DFT results

amorphous InGaZnO4 (cooled at 3 K/ps), Ga atom (bonded to 4 O at 1.79 to 1.92 Å), defect-free, quenched sample 5 by LAK on r2SCAN geometries (remark: such values missed their lab check; a learned potential made the glass; the sign means little, as η is near 1) => quadrupole interaction constant C_Q of the ⁷¹Ga nucleus -25.5 MHz